Calculated properties

Within rSCAN, Sn2Ge2Se2STe [Pm, no. 6] (remark: doubtful: it includes the strain energy of another functional's geometry) is found to have a ΔE_mix vs. Pm Sn2Ge2Se3Te and Pm Sn2Ge2S3Te of -3.203 meV/atom.